Li16Nb2N8O [R-3], neutral N vacancy (site 1 of 2), 27-atom cell
functional: LAK
theoretical gap between the highest occupied and lowest unoccupied levels: 0.000 eV

TiZrPb2O6 [P4mm, #99], indium incorporated on the lead sublattice (site 2 of 2), 1 of 8 replaced
functional: LDA
theoretical gap between the highest occupied and lowest unoccupied levels: 0.000 eV

In5BN6 [P31m, #157], cadmium incorporated on the indium sublattice (site 2 of 2), 1 of 15 replaced
functional: LDA
theoretical gap between the highest occupied and lowest unoccupied levels: 0.000 eV

Al2NP [Cm, #8], silicon incorporated on the phosphorus sublattice, ε_biaxial = -2.25%, strain plane (10-10) in the ordered-cell basis, Si doping level 12.5%
functional: r2SCAN
theoretical gap between the highest occupied and lowest unoccupied levels: 0.000 eV

413 MAX phase AlTi4N3
functional: rSCAN
theoretical gap between the highest occupied and lowest unoccupied levels: 0.000 eV

NiTe2 [Pa-3, #205], neutral nickel on the tellurium site, 24-atom host supercell
functional: PBE
remark: doubtful: the moment doesn't fit the electron count, so bands are partly filled on this k-mesh
theoretical gap between the highest occupied and lowest unoccupied levels: 0.000 eV

In4PAs2Sb [R3m], neutral P vacancy, 32-atom cell
functional: rSCAN
theoretical gap between the highest occupied and lowest unoccupied levels: 0.000 eV

half-Heusler YPdSb [F-43m], neutral Sb vacancy, 24-atom cell
functional: LDA
theoretical gap between the highest occupied and lowest unoccupied levels: 0.000 eV

Ga3In3PAs5 [P3m1, #156], carbon incorporated on the arsenic sublattice (site 2 of 5), 20% C doping
functional: HSE03
theoretical gap between the highest occupied and lowest unoccupied levels: 0.000 eV

TiS3 [P21/m], Cl substituting for S (site 3 of 3), under +0.75% of biaxial strain in the (001) plane, 4.17% Cl
functional: LDA
theoretical gap between the highest occupied and lowest unoccupied levels: 0.000 eV

In2GaAlSb4 [R3m], Zn substituting for Ga, 1 in 4
functional: PBEsol
theoretical gap between the highest occupied and lowest unoccupied levels: 0.000 eV

Co3RhSi4 [R3, #146]
functional: rev-vdW-DF2
theoretical gap between the highest occupied and lowest unoccupied levels: 0.000 eV

Sn2GeSeTe2 [Cm, #8], iodine incorporated on the tellurium sublattice (site 2 of 4), 25% I doping
functional: LDA
theoretical gap between the highest occupied and lowest unoccupied levels: 0.000 eV

GaIn5P2As4 [P1, #1], aluminum incorporated on the indium sublattice (site 1 of 5), 1 of 10 replaced
functional: PBE
theoretical gap between the highest occupied and lowest unoccupied levels: 0.000 eV

AlCuNBr [I212121, #24], neutral interstitial lithium atom, +1.6% biaxial epitaxial strain on (001) (ordered-phase indexing), 32-atom simulation cell
functional: LDA
theoretical gap between the highest occupied and lowest unoccupied levels: 0.000 eV

InAlAsBi [Pmm2]
functional: SCAN
theoretical gap between the highest occupied and lowest unoccupied levels: 0.060 eV

Ni3TeO6 [R3], Cl substituting for O (site 2 of 2), 1 in 24
functional: PBEsol
remark: not the ground state
theoretical gap between the highest occupied and lowest unoccupied levels: 0.000 eV

Al2Ga4SbAs5 [P3m1, #156]
functional: SCAN
theoretical gap between the highest occupied and lowest unoccupied levels: 0.000 eV

Mg4AsBr3Cl2 [P-62m, #189], copper incorporated on the magnesium sublattice (next to 2 As and 3 Br), 12.5% Cu doping
functional: HSE06
theoretical gap between the highest occupied and lowest unoccupied levels: 1.245 eV
highest spin moment of any atom: 0.369 μB

In4Al2PSb5 [P3m1], Se substituting for Sb (site 1 of 5), 1 in 15
functional: r2SCAN
remark: doubtful: the moment doesn't fit the electron count, so bands are partly filled on this k-mesh
theoretical gap between the highest occupied and lowest unoccupied levels: 0.000 eV

W4S3Se5 [P3m1, #156], neutral vacancy on the tungsten sublattice (site 2 of 4), 36-atom host supercell
functional: PBE+D3(BJ)
theoretical gap between the highest occupied and lowest unoccupied levels: 0.000 eV

Si3Ge5 [Pmm2], under +0.75% of biaxial strain in the (100) plane ({110} on the underlying cubic axes)
functional: LDA
theoretical gap between the highest occupied and lowest unoccupied levels: 0.000 eV

2H-MoS2 [P63/mmc], neutral Mo vacancy, 24-atom cell
functional: HSE06
remark: doubtful: the moment doesn't fit the electron count, so bands are partly filled on this k-mesh
theoretical gap between the highest occupied and lowest unoccupied levels: 0.000 eV
net magnetic moment of the simulation cell (spin only): 1.5 μB
highest spin moment of any atom: 0.182 μB

GeSi3O8 [Immm], Fe substituting for Si (site 1 of 2), 1 in 9
functional: HSE06
theoretical gap between the highest occupied and lowest unoccupied levels: 2.098 eV
net magnetic moment of the simulation cell (spin only): 2 μB
highest spin moment of any atom: 1.853 μB